Crystal & Space group & Case & Theory & Result \\
\hline
zirconium tin sulfide (ZrSnS4) & P2/m & +2% uniaxial strain along [001], other dimensions held & PBE+D3(BJ) & energy relative to the unstrained cell 2.777 meV/atom; uniaxial stress, positive in tension 2.054 GPa \\
mercury sulfide & P63mc & +3.38% shear strain between [11-20] and [1-100] & DFT-PBEsol & energy relative to the unstrained cell 1.246 meV/atom; shear stress 0.483 GPa \\
InB2AlP4 & Amm2 & +1% uniaxial strain along [001] & DFT-PBEsol & energy relative to the unstrained cell 0.894 meV/atom; uniaxial stress, positive in tension 1.752 GPa \\
GaAl3P3As & R3m & +2% uniaxial strain along [0001] & GFN1-xTB (tight binding) & energy relative to the unstrained cell 3.096 meV/atom; uniaxial stress, positive in tension 2.263 GPa \\
BaCoOSe & Cmcm & +2.4% biaxial strain in the (001) plane, other dimensions held & PET-OMat-S (machine-learned potential) & energy relative to the unstrained cell 8.739 meV/atom; mean in-plane stress, positive in tension 2.522 GPa \\
intermetallic FePdPt2 & Pmmm & +2.25% shear strain between [010] and [100] & EAM (force field) & energy relative to the unstrained cell 2.200 meV/atom; shear stress 2.258 GPa \\
lithium indium hafnium oxide (LiInHf2O6) & R3 & +1% uniaxial strain along [0001] & DFT-PBEsol & energy relative to the unstrained cell 0.450 meV/atom; uniaxial stress, positive in tension 1.484 GPa \\
Rb4TiPtBr12 & P-3m1 & -0.8% biaxial strain in the (0001) plane & DFT-PBEsol & energy relative to the unstrained cell 0.612 meV/atom; mean in-plane stress, positive in tension -0.328 GPa \\
ordered MnSe0.5Te0.5 & P2/m & -3% uniaxial strain along [001] & PET-OMat-S (machine-learned potential) & energy relative to the unstrained cell 5.447 meV/atom; uniaxial stress, positive in tension -2.794 GPa \\
4H-silicon carbide & P63mc & +1.2% biaxial strain in the (0001) plane & DFT-PBE & energy relative to the unstrained cell 5.255 meV/atom; mean in-plane stress, positive in tension 6.616 GPa \\
ZnMgSi2O6 & Cm & +1.5% biaxial strain in the (100) plane, other dimensions held & DFT (LDA) & energy relative to the unstrained cell 6.197 meV/atom; mean in-plane stress, positive in tension 6.542 GPa \\
wurtzite aluminum antimonide & P63mc & +1% biaxial strain in the (11-20) plane, other dimensions held & SevenNet-l3i5 (machine-learned potential) & energy relative to the unstrained cell 1.981 meV/atom; mean in-plane stress, positive in tension 1.024 GPa \\
scandium indium gallium oxide (Sc2InGaO6) & R3 & +1.5% biaxial strain in the (0001) plane & MACE-MPA-0 (machine-learned potential) & energy relative to the unstrained cell 5.442 meV/atom; mean in-plane stress, positive in tension 4.839 GPa \\
scandium indium aluminum nitride (ScInAlN3) & P3m1 & +5.4% shear strain between [1-100] and [0001] & PET-OMat-S (machine-learned potential) & energy relative to the unstrained cell 10.65 meV/atom; shear stress 5.859 GPa \\
Sb2OSe2 & P4/nmm & -3% uniaxial strain along [100] & SevenNet-0+D3(BJ) (machine-learned potential) & energy relative to the unstrained cell 3.182 meV/atom; uniaxial stress, positive in tension -1.538 GPa \\
hexagonal yttrium oxide & P-3m1 & +2% biaxial strain in the (10-10) plane, other dimensions held & DFT-PBEsol & energy relative to the unstrained cell 9.656 meV/atom; mean in-plane stress, positive in tension 5.874 GPa \\